DFT results

crystal & space group & theory & magnetic moment per atom [Bohr magnetons per atom] \\
\hline
YMnCu & C2/m & r2SCAN meta-GGA & 0.00 \\